crystal & system & theory & remark & shortest ruthenium–hydrogen distance, from the molecule to an inhibitor [Å] & Δz of the precursor's Ru from the undisturbed layer's top heavy atom, positive above it [Å] & net Bader charge on the adsorbed molecule [e] \\
\hline
non-crystalline Si$_{3}$N$_{4}$ with 4.3 surface NH$_{2}$ and 4.3 surface NH per square nanometer & bis(ethylcyclopentadienyl)ruthenium adsorbed on a full inhibitor layer of butanoic acid (bound by nPrCOOH + NH2* → C4H7O2* + NH3; 4.3 per nm²), surface cell area 1.16 nm² & r2SCAN+rVV10 & one patch of a glass that a learned potential made; the slab has a lower form & 3.06 & 1.1 & 0.02 \\
clean Ru(0001) & bis(ethylcyclopentadienyl)ruthenium adsorbed on a full inhibitor layer of ethanol (bound by EtOH → C2H5O* + ½ H2; 5.7 per nm²), surface cell area 1.57 nm² & r2SCAN+rVV10 & - & 2.95 & 3.2 & 0.02 \\